r²SCAN predicts that Si3Ge:B (P-4m2, [B] = 3.8×10²⁰ cm⁻³, 1.04% of Si sites) (ordered alloy, periodic array of neutral dopants, site beside 4 Si, at the undoped r2SCAN lattice, site symmetry -42m) (remark: not checked against measurements; another form is close in energy, and other methods may prefer it) has a linear lattice strain per dopant density of -6.09 Å³ and a calculated change in the band gap from the dopants' lattice strain alone of -0.018 eV.

r²SCAN predicts that the 3C polytype of SiC (F-43m) with magnesium substituting for 3.12% of the carbon at a dopant density of 1.5×10²¹ cm⁻³ (periodic array of neutral dopants, at the undoped r2SCAN lattice, site symmetry 3m) (remark: not checked against measurements; another form is close in energy, and other methods may prefer it) has a linear lattice strain per dopant density of 3.86 Å³ and a calculated change in the band gap from the dopants' lattice strain alone of 0.011 eV.